## SrCuO6I (P312, trigonal)
DFT (r2SCAN) results
mean atomic volume: 13.7 A^3/atom